compound  case  functional  remark  activation energy of the vacancy hop relative to Nb's own (barrier difference less binding) [eV]
amorphous Ni₆₀Nb₄₀ with one Nb atom replaced by Zr  mean across local environments, one per site  RPBE on r2SCAN geometries  the same calculation in r2SCAN missed its lab check; a learned potential made the glass; only 2 sites gave a value; sites were chosen for an easy hop of the host's atom  -0.58
substitutional vanadium on an niobium site in a-Ni₆₀Nb₄₀  mean across local environments, one per site  r2SCAN meta-GGA  this method missed its lab check; a learned potential made the glass; only 2 sites gave a value; sites were chosen for an easy hop of the host's atom  0.10